Simulation summary

Within r2SCAN+rVV10 with HSE06 band edges, cubic BaSnO₃ (100)/rhombohedral LaCuO₂ (01-12) is found to have a valence band discontinuity ΔEv (positive if higher in BaSnO₃) of -1.19 eV and a conduction band discontinuity ΔEc (positive if higher in BaSnO₃) of -2.42 eV.
Within r2SCAN, Ti2Ni2Si3 [Cmcm] is found to have a heat of formation of -0.7 eV per atom.
the silver copper aluminum telluride AgCuAl₂Te₄ [I-4] was studied in r2SCAN, where its theoretical density equals 5.26 g/cm3, its decomposition energy ΔEd (compound minus competing phases) equals 7 meV atom⁻¹ and its cohesive energy per atom equals 3.30 eV per atom.
Within r2SCAN, the W-Mo compound W₃Mo₁₃ [Amm2] is found to have a bulk modulus K of 282 GPa.
Within r2SCAN+rVV10, a WTeSe/WSe₂ van der Waals heterostructure is found to have an E_bind of 17.5 meV Å⁻², a vdW gap width of 3.54 Å and an interfacial dipole shift of 0.0286 eV.
Within r2SCAN+rVV10 with HSE06 band edges, F-43m BN(110) on Pnma GeS(100) is found to have a valence band discontinuity ΔEv (positive if higher in BN) of -2.77 eV and a conduction band discontinuity ΔEc (positive if higher in BN) of 1.33 eV.
Within r2SCAN+rVV10 with HSE06 band edges, Pm-3m BaNbO3(100) on Fm-3m CaSe(100) (remark: this method failed a lab check: a barrier's change between two metals on one substrate) is found to have an electron injection barrier of 1.19 eV and a hole injection barrier of 1.66 eV.
the indium gallium oxide InGa₃O₆ [P-1] was studied in G0W0 with the Bethe-Salpeter equation (from r2SCAN), where its calculated optical gap E_opt from G_0W_0 plus the Bethe-Salpeter equation equals 4.14 eV, its G0W0-BSE energy of the first direct exciton equals 4.18 eV and its calculated exciton binding energy Eb accounted for in the optical band gap equals 0.23 eV. As measured, (In0.25Ga0.75)2O3 (alloy) has a band gap of 4.55 eV (film).
trigonal Ag₂BaS₂ (0001) on a hexagonal CdSe (0001)A substrate was studied in r2SCAN+rVV10, where its separation work equals 0.777 J/m^2, its shortest distance across the interface equals 2.73 Å and its interface dipole (ID) equals -0.414 eV.
Within r2SCAN+rVV10 with HSE06 band edges, Nowotny–Juza LiZnP (110)/cubic PoO₂ (110) is found to have a valence band discontinuity ΔEv (positive if higher in LiZnP) of 2.07 eV.
Within r2SCAN+rVV10, tetragonal CoSn₂ (100) on a cubic HfO₂ (111) substrate (remark: this method failed a lab check: work of separation) is found to have a separation work of 0.427 J/m^2.
Within r2SCAN+rVV10, P63/mmc WS2(0001) on P63/mmc WSe2(0001), fit 2 is found to have a separation work of 0.309 J/m^2, a shortest distance across the interface of 3.43 Å and an interface dipole (ID) of 0.0471 eV.
Within r2SCAN+rVV10, cubic HfN (100) on a chalcopyrite AgInTe₂ (001) substrate (remark: this method failed a lab check: work of separation) is found to have a separation work of 1.32 J/m^2.
Within r2SCAN+rVV10 with HSE06 band edges, orthorhombic SrGa₂Te₄ (110)/cubic Si (111), coincidence cell 2 is found to have a valence band discontinuity ΔEv (positive if higher in SrGa₂Te₄) of -0.638 eV and a conduction band discontinuity ΔEc (positive if higher in SrGa₂Te₄) of -0.907 eV.
monoclinic HfO₂ (11-1) on a cubic CsPbF₃ (100) substrate was studied in r2SCAN+rVV10, where its separation work equals 1.09 J/m^2, its shortest distance across the interface equals 2.06 Å and its interface dipole (ID) equals 1.64 eV.
Si0.75Ge0.25/Si on Si(110) was studied in HSE06 + spin-orbit coupling, where its conduction band discontinuity ΔEc (positive if higher in Si) equals -0.0602 eV, its valence band discontinuity ΔEv (positive if higher in Si₀.₇₅Ge₀.₂₅) equals 0.276 eV, its calculated bandgap of Si₀.₇₅Ge₀.₂₅ equals 0.907 eV and its calculated bandgap of Si equals 1.12 eV. Measurements on the interface of Si with Si0.75Ge0.25 find a conduction band offset of 0 eV (in size, film, strained, on unstrained Si (y = 0), error 60 meV, in situ x-ray photoemission) and a valence band offset of 180 meV (Si0.75Ge0.25's edge is the higher, film, strained, on unstrained Si (y = 0), error 60 meV, in situ x-ray photoemission).
P-3m1 PdTe2(0001) on R-3m RbPrSe2(10-14) was studied in r2SCAN+rVV10 (remark: this method failed a lab check: work of separation), where its separation work equals 0.369 J/m^2.
Within r2SCAN+rVV10, Pbca HfO2(010) on P3221 SiO2(10-10) is found to have a shortest distance across the interface of 1.64 Å.
cubic Mg₂Sn (111) on a cubic BaZrO₃ (110) substrate was studied in r2SCAN+rVV10, where its separation work equals 1.01 J/m^2, its shortest distance across the interface equals 1.93 Å and its interface dipole (ID) equals 0.594 eV.
AlAs0.3125P0.5625Sb0.125/AlAs0.3125P0.6875 on AlAs0.3125P0.6875(001) was studied in HSE06 + spin-orbit coupling, where its conduction band discontinuity ΔEc (positive if higher in AlAs₀.₃₁₂₅P₀.₆₈₇₅) equals 0.0318 eV, its valence band discontinuity ΔEv (positive if higher in AlAs₀.₃₁₂₅P₀.₅₆₂₅Sb₀.₁₂₅) equals 0.459 eV, its calculated bandgap of AlAs₀.₃₁₂₅P₀.₅₆₂₅Sb₀.₁₂₅ equals 1.60 eV and its calculated bandgap of AlAs₀.₃₁₂₅P₀.₆₈₇₅ equals 2.09 eV.
Within r2SCAN+rVV10 with HSE06 band edges, hexagonal MoP (10-11) deposited on monoclinic Ga₂O₃ (100) (remark: this method failed a lab check: a barrier's change between two metals on one substrate) is found to have an electron injection barrier of 0.370 eV and a hole injection barrier of 3.80 eV.
Within r2SCAN+rVV10, Pnma NiSi(011) on P63/mmc Zr(10-10) is found to have a separation work of 5.09 J/m^2, a shortest distance across the interface of 2.68 Å and a ΔΦ (NiSi relative to Zr) of 0.935 eV.
Within r2SCAN, the NbRu–a-Al₂O₃ interface (remark: a learned potential made the glass) is found to have a work function of the separated electrode of 4.05 eV and an unrelaxed work of separation of 2.17 J/m^2.
Within r2SCAN+rVV10, face-centered cubic Al (110) on a rhombohedral SrCN₂ (01-12) substrate (remark: this method failed a lab check: work of separation) is found to have a separation work of 0.900 J/m^2.